Calculated properties

- In6P5As (space group C222), -2.4% biaxial strain in the (001) plane: GGA-PBE longest In bond length in the first coordination shell 2.631 Å, perpendicular strain ε⊥ along the (001) normal 2.493 %
- SnHf2Ba3O9 (space group P4/mmm): vdW-DF2 (remark: doubtful) hole effective mass mh* harmonically averaged over directions 1.488 m₀